harmonic transition-state theory on optB88-vdW//rev-vdW-DF2 gives the reaction Al(C2H5)(acac)* → Al(C2H5)* + acac* on Al/Cu-terminated θ-CuAl2(101) (acac: acetylacetonate) (remark: the same calculation in rev-vdW-DF2 missed its lab check on barriers) a log10 of the forward rate constant in s⁻¹ (200 °C) of -0.2, a log10 of the forward rate constant in s⁻¹ (300 °C) of 2.5, a log10 of the forward rate constant in s⁻¹ (400 °C) of 4.4 and a log10 of the backward rate constant in s⁻¹ (300 °C, per site at unit coverages) of 8.1.

rev-vdW-DF2 predicts that MoO2(acac)2 adsorbed on Mo(321) (acac: acetylacetonate) (remark: some starts fell apart, so it may be short-lived) has a C-H bond length within the adsorbate of 1.15 Å.

RPBE predicts that in-plane Pd diffusion at the Rh(111)/TiN(111) coincidence interface (Ti-terminated TiN) (16:13 heterointerface supercell, azimuthal angle 13.9°, misfit strain of -0.4% and -0.4% accommodated in TiN) (remark: the same calculation in r2SCAN missed its lab check; an idealized interface; metastable, as the host can rebuild around the defect) has a segregation energy from its most stable site in bulk Rh (negative if bound) of -0.16 eV.

hybrid DFT (HSE06) gives a vanadium substitutional on silicon in 3C-SiC (3C polytype, charge -1, spin 1, about Td symmetry, nucleus: C with 3 Si at 1.85 Å and 1 V at 2.02 Å, 2.02 Å from the atom with the most spin, mean of 4 alike) a principal ¹³C hyperfine value (smallest in size) of -12.4 MHz, a principal ¹³C hyperfine value (middle in size) of -14.0 MHz, a principal ¹³C hyperfine value (largest in size) of -14.0 MHz and a core-polarization part of the isotropic ¹³C hyperfine coupling of 1.95 MHz.